Simulation summary

r²SCAN+rVV10 gives intermetallic MnNi$_3$Be$_4$ (R-3m, No. 166) an E$_f$ of -0.36 eV per atom.
r²SCAN+U predicts that MnPF6 (R-3) has an E$_f$ of -2.45 eV per atom.
DFT (r2SCAN) predicts that K4MgZnSn2 (Pmma) has an E$_f$ of -0.24 eV per atom.
r²SCAN+rVV10 gives cesium oxide (Cs$_2$O) (Fd-3m, No. 227) an E$_f$ of -1.19 eV per atom. Measurements on Cs2O (hexagonal, R-3m) find a formation enthalpy of -346 kJ/mol (298 K).